Simulation summary

[PBEsol] Hf diffusion along the (10-12)[1-210] symmetric tilt grain boundary in hcp Ru (remark: the same calculation in r2SCAN missed its lab check): Arrhenius activation energy for diffusion along [1-210], including any point-defect formation term = 3.93 eV, Arrhenius activation energy for diffusion along [10-1-1], including any point-defect formation term = 5.01 eV, activation energy difference relative to bulk diffusion, along the easiest direction = -1.18 eV, Ea,gb(min) − Ea,bulk + ΔE_seg = -2.11 eV
[r2SCAN] Sc diffusion along the coincidence interface of Rh(111) with Ti-terminated TiN(111), matched at 16:13 surface cells, rotated by 13.9°, TiN strained by -0.4% and -0.4% (remark: this method missed its lab check; an idealized interface; metastable, as the host can rebuild around the defect): Arrhenius activation energy for diffusion along [-101], including any point-defect formation term = 3.14 eV, Arrhenius activation energy for diffusion along [1-21], including any point-defect formation term = 3.14 eV, activation energy difference relative to bulk diffusion, along the easiest direction = -0.37 eV, Ea,gb(min) − Ea,bulk + ΔE_seg = -0.37 eV